Calculated properties

Formula & Symmetry & System & Method & Remark & Result \\
\hline
hexagonal iridium monoboride & P-6m2 & - & SOGGA & - & N(E) within ~0.2 eV of E$_F$ 0.402 states/eV per atom; average electron speed at the Fermi level 4.235 10⁵ m/s \\
hexagonal Al$_3$PtTa$_2$ & P6$_3$/mmc & - & DFT-r2SCAN & - & N(E) within ~0.4 eV of E$_F$ 0.357 states/eV per atom \\
trigonal As$_2$PS$_6$ & P-31m & - & rev-vdW-DF2 & - & bulk modulus K 31 GPa \\
CaC4O4 & I41/amd & (110) surface, 7.3 Å film & GLLB-SC & - & calculated bandgap 6.11 eV \\
scandium bromide & - & 2D sheet & DFT-PBEsol & - & ionization potential (IP) 7.21 eV \\
tetragonal AgF$_4$La & P4/mmm & - & PET-MAD-S 1.6 (machine-learned potential) & - & lowest optical-branch frequency at the BZ center (negative for an imaginary mode) 78.33 cm-1 \\
orthorhombic Ag$_2$BiMg$_2$Sb & Imma & - & HISS & - & calculated bandgap 0.00 eV \\
tetragonal N$_4$ScZr$_4$ & I4/m & substitutional Y impurity at the Sc site ($\mathrm{Y_{Sc}}$), 1 in 4 & DFT-r2SCAN & - & lattice parameter along the a axis 7.307 Å; c-axis length 4.571 Å; doped-site bond distance d$_{avg}$, averaged over the 4 nearest neighbours 2.384 Å; ΔV/V (per-atom volumes) 1.157 % \\
monoclinic Ge$_3$HfN$_8$Si$_2$ & C2/m & substitutional C impurity at the N site ($\mathrm{C_{N}}$) (next to 1 Ge, 1 Hf and 2 Si), 1 in 16 & mBJ & - & net spin magnetization integrated over the cell 1 μB; highest spin magnetic moment among all atomic sites 0.419 μB \\
orthorhombic BaP$_2$SrZn & Cmc2$_1$ & - & PET-MAD-S 1.6 (machine-learned potential) & - & formation energy -1.14 eV atom⁻¹ \\
monoclinic CoNi$_4$Pd$_3$ & C2/m & substitutional Fe impurity at the Co site ($\mathrm{Fe_{Co}}$), 1 in 4 & DFT-HSE06 & - & highest spin magnetic moment among all atomic sites 3.545 μB \\
hexagonal LaNiP$_2$Sc & P6$_3$mc & neutral antisite La on the Sc sublattice ($\mathrm{La_{Sc}}$), 30-atom cell & DFT-r2SCAN & doubtful: the average over energy may be far from the value at the Fermi level itself, and can even change the other way & N(E) within ~0.4 eV of E$_F$ 0.198 states/eV per atom \\
RhPd2Cu9 & P4/mmm & - & r²SCAN+SOC & - & N(E) within ~0.4 eV of E$_F$ 0.549 states/eV per atom \\
monoclinic CCrMoSi$_2$Y$_2$ & Cm & substitutional Mn impurity at the Cr site ($\mathrm{Mn_{Cr}}$), 1 in 4 & DFT-r2SCAN & - & lattice parameter along the a axis 10.87 Å; unit-cell parameter b 3.798 Å; c-axis length 7.069 Å; mean shortest interatomic distance from the doping site 1.903 Å; ΔV/V (per-atom volumes) 0.986 % \\
orthorhombic Co$_4$Ge$_2$Hf$_3$Si$_2$ & Immm & - & r²SCAN+rVV10 & doubtful: it includes the strain energy of another functional's geometry & formation energy -0.70 eV atom⁻¹ \\
monoclinic FN$_2$Sr$_2$ (010) & C2/c & 8.4 Å film & SG4 & doubtful: it includes the strain energy of another functional's geometry & specific surface energy 0.78 J/m^2 \\
Ga2Al5P5As2 & Cm & Cd substituting for Ga (next to 3 As and 1 P), 16.7% Cd & DFT-r2SCAN & - & lattice parameter along the a axis 17.22 Å; unit-cell parameter b 3.881 Å; c-axis length 9.642 Å; doped-site bond distance d$_{avg}$, averaged over the 4 nearest neighbours 2.574 Å; ΔV/V (per-atom volumes) 0.878 % \\
GaYZn$_2$ & - & (10-10) slab, about 7 Å thick (on the ordered crystal's own axes), with Dy for the outermost Y & DFT-r2SCAN & - & magnetization M 0.60 Bohr magnetons per atom \\
monoclinic Al$_5$As$_4$N (010) & Cm & 7.7 Å film & DFT (LDA) & doubtful: it includes the strain energy of another functional's geometry & specific surface energy 0.79 J/m^2 \\
Mn8Co3NiAl4 & P-43m & - & DFT-HSE06 & doubtful & highest spin magnetic moment among all atomic sites 3.789 μB \\
monoclinic AgNi$_3$Sn$_3$ & Cm & - & r²SCAN+rVV10 & doubtful: it includes the strain energy of another functional's geometry & formation energy -0.06 eV atom⁻¹ \\
tetragonal Ir$_8$Nb (100) & I4/mmm & 8.2 Å film & DFT (LDA) & doubtful: it includes the strain energy of another functional's geometry & specific surface energy 4.03 J/m^2 \\
monoclinic As$_5$Ga$_6$P (100) & C2 & 11.9 Å film & DFT-HSE06 & - & ionization potential (IP) 5.40 eV \\
tetragonal GeSiZr$_4$ & P4/mcc & - & v2-sregTM & - & N(E) within ~0.4 eV of E$_F$ 0.578 states/eV per atom \\